DFT results

Compound & Symmetry & Case & Theory & Result \\
\hline
Ge & Fd-3m, No. 227 & B substituting for Ge at the 90° Shockley partial, Burgers vector 1/6⟨112⟩, line along ⟨110⟩, glide plane (111), core structure: glide set, with the single-period reconstruction, one defect per 16.1 Å of line & r2SCAN & shortest bond length of B at the dislocation core in the -1 charge state 2.09 Å; Löwdin charge on B at the dislocation core in charge state -1 -0.62 e; distance from the dislocation core center to the most stable site, q = -1 4.0 Å; ΔV/V (Voronoi) of its most favorable site in the clean core (q = -1) -6.1 % \\
C & Fd-3m, No. 227 & B interstitial at the 90° Shockley partial dislocation, Burgers vector 1/6⟨112⟩, line along ⟨110⟩, glide plane (111), core structure: glide set, with the double-period reconstruction, one defect per 10.1 Å of line & r2SCAN & shortest interatomic distance from B in the bulk crystal (charge state -1) 1.59 Å; net charge on the boron atom from Löwdin population analysis, for the bulk defect with total charge -1 -0.04 e; local magnetic moment of B in the bulk host, charge state -1 (Hirshfeld partitioning) 0.01 μ_B \\